Calculated properties

r2SCAN on HSE06 geometries predicts that Al on Si's site next to B on Si's site in α-quartz SiO2 (space group P3221) (charge -1, spin 1/2, about C1 symmetry, nucleus: O with 1 B at 1.53 Å and 1 Al at 1.84 Å, with the most spin) (remark: HSE06, which gave the structure, may spread the hole too far) has a ¹⁷O quadrupole coupling constant of -12.4 MHz and a N↑ − N↓ in the atom's Voronoi cell of 0.783 electrons.
r2SCAN on HSE06 geometries predicts that Cr on Hf's site in monoclinic HfO2 (space group P21/c) (charge +2, spin 1, about C1 symmetry, nucleus: O with 3 Hf at 2.17 to 2.41 Å and 1 Cr at 2.18 Å, 2.18 Å from the atom with the most spin) (remark: a lower, rearranged state exists) has a ¹⁷O quadrupole coupling constant of -2.17 MHz and a N↑ − N↓ in the atom's Voronoi cell of 0.060 electrons.
r2SCAN on HSE06 geometries predicts that Al on Ga's site next to interstitial F in InGaZnO4 (space group P2/m) (Ga and Zn ordered in rows, charge +2, spin 3/2, about C1 symmetry, nucleus: O with 1 Ga at 1.85 Å and 1 Al at 1.96 Å, with the most spin) has a ¹⁷O quadrupole coupling constant of -9.31 MHz and a N↑ − N↓ in the atom's Voronoi cell of 0.614 electrons.
r2SCAN on HSE06 geometries gives a pair made of an Al vacancy and a Ge-for-Al substitution in α-Al2O3 (space group R-3c) (charge 0, spin 1, about C1 symmetry, nucleus: O with 3 Al at 1.87 to 1.94 Å, with the most spin, mean of 2 alike) (remark: the ground state is unsure) a ¹⁷O quadrupole coupling constant of -11.4 MHz and a N↑ − N↓ in the atom's Voronoi cell of 0.706 electrons.
r2SCAN on HSE06 geometries gives a Ge-for-Si substitution in sinoite (Si2N2O) (charge -1, spin 1/2, about C1 symmetry, nucleus: O with 1 Si at 1.61 Å and 1 Ge at 1.89 Å, 1.89 Å from the atom with the most spin) (remark: this charge is never the stable one) a ¹⁷O quadrupole coupling constant of 3.74 MHz and a N↑ − N↓ in the atom's Voronoi cell of 0.189 electrons.
r2SCAN on HSE06 geometries predicts that an As-for-O substitution in β-Ga2O3 (space group C2/m) (charge +2, spin 1/2, on the O site with 3 Ga at a mean 1.91 Å, about C1 symmetry, nucleus: O with 3 Ga at 1.86 to 1.96 Å, 2.66 Å from the atom with the most spin) (remark: this charge is never the stable one) has a ¹⁷O quadrupole coupling constant of 4.28 MHz and a N↑ − N↓ in the atom's Voronoi cell of 0.082 electrons.
r2SCAN on HSE06 geometries predicts that a C-for-O substitution in ZnO (charge -1, spin 1/2, about C1 symmetry, nucleus: O with 4 Zn at 1.95 to 2.03 Å, 3.22 Å from the atom with the most spin) has a ¹⁷O quadrupole coupling constant of 0.49 MHz and a N↑ − N↓ in the atom's Voronoi cell of 0.029 electrons.